Task: estimate the r2SCAN+rVV10 with HSE06 band edges result for R-3 ZnPdF6(0001) on P63/mmc WSe2(0001).
Answer: VBM of ZnPdF₆ relative to WSe₂ -3.40 eV and CBM of ZnPdF₆ relative to WSe₂ -0.918 eV

Q: What does r2SCAN+rVV10 with HSE06 band edges give for Pnma GdScO3(100) on Pm-3m KMgF3(110) (remark: 4f levels left out)?
A: The VBM of GdScO₃ relative to KMgF₃ is 3.30 eV and the CBM of GdScO₃ relative to KMgF₃ is -0.215 eV.

Q: What does r2SCAN+rVV10 with HSE06 band edges give for LaSeF(101̄0)/Mg₃P₂(100)?
A: The VBM of LaSeF relative to Mg₃P₂ is -1.42 eV and the CBM of LaSeF relative to Mg₃P₂ is -1.20 eV.

Q: What does r2SCAN+rVV10 with HSE06 band edges give for BaSnO₃(110)/InP(110)?
A: The VBM of BaSnO₃ relative to InP is -2.85 eV and the CBM of BaSnO₃ relative to InP is -1.65 eV.

Q: What does r2SCAN+rVV10 with HSE06 band edges give for Ta₃N₅(001)/CaSnF₆(011̄2)?
A: The VBM of Ta₃N₅ relative to CaSnF₆ is 5.89 eV and the CBM of Ta₃N₅ relative to CaSnF₆ is 0.156 eV.

Task: estimate the r2SCAN+rVV10 with HSE06 band edges result for MoO₃(100)/BaZnOS(010).
Answer: VBM of MoO₃ relative to BaZnOS -2.71 eV and CBM of MoO₃ relative to BaZnOS -2.89 eV

Q: What does r2SCAN+rVV10 with HSE06 band edges give for F-43m AlP(111)A on P63/mmc BaAgP(0001)?
A: The VBM of AlP relative to BaAgP is -2.07 eV and the CBM of AlP relative to BaAgP is -0.543 eV.

Task: estimate the r2SCAN+rVV10 with HSE06 band edges result for Imma Zn2SnO4(101) [spinel (111)] on P63/mmc MoS2(0001).
Answer: VBM of Zn₂SnO₄ relative to MoS₂ -0.168 eV and CBM of Zn₂SnO₄ relative to MoS₂ 1.20 eV

Task: estimate the r2SCAN+rVV10 with HSE06 band edges result for YNiSb(110)/AlInP₂(112) [zincblende (110)].
Answer: VBM of YNiSb relative to AlInP₂ 0.967 eV and CBM of YNiSb relative to AlInP₂ -0.819 eV

Q: What does r2SCAN+rVV10 with HSE06 band edges give for Sr₂GeSe₄(100)/Sb₂Te₃(0001)?
A: The VBM of Sr₂GeSe₄ relative to Sb₂Te₃ is -0.685 eV and the CBM of Sr₂GeSe₄ relative to Sb₂Te₃ is 1.74 eV.

Q: What does r2SCAN+rVV10 with HSE06 band edges give for tetragonal PbTiO₃(210)/Cu₂ZnGeTe₄(001)?
A: The VBM of PbTiO₃ relative to Cu₂ZnGeTe₄ is -1.42 eV and the CBM of PbTiO₃ relative to Cu₂ZnGeTe₄ is 1.04 eV.

Task: estimate the r2SCAN+rVV10 with HSE06 band edges result for Ca₂ZnN₂(001)/CaSO₄(010).
Answer: VBM of Ca₂ZnN₂ relative to CaSO₄ 5.53 eV and CBM of Ca₂ZnN₂ relative to CaSO₄ -1.09 eV